Computed values

Task: estimate the DFT-PBE result for CrNbSe4 [Pmn2_1, orthorhombic] (remark: doubtful: it includes the strain energy of another functional's geometry).
Answer: ΔEf -0.67 eV/atom

Task: estimate the DFT-PBE result for Na2CuW2O8 [P-1].
Answer: ΔEf -1.87 eV/atom

Q: What does MACE-MPA-0 (machine-learned potential) give for Ni3AgZn4 [Cmmm, orthorhombic]?
A: The ΔEf is -0.18 eV/atom.

Q: What does DFT (LDA) give for boron subphosphide [R-3m, rhombohedral] (remark: doubtful: it includes the strain energy of another functional's geometry)?
A: The ΔEf is -0.29 eV/atom.
Experiment gives B6P (R-3m) a formation enthalpy of -129.7 kJ/mol (298 K, from white phosphorus; uncertainty up to 25 kcal/mol; assumed Debye temperature used, vapour equilibrium).